Simulation summary

## α-cristobalite SiO2(101) with 4.9 Si-CH3 per nm², C atom (in CO; bonded to O, and to C and Si of the surface) of reacted CO (turned into C2H3O (with CH3 from the slab, on Si)), coverage 0.61 per nm²
r2SCAN on r2SCAN+rVV10 geometries results
remark: other products may be lower
ground-state Bader charge of C: 0.35 e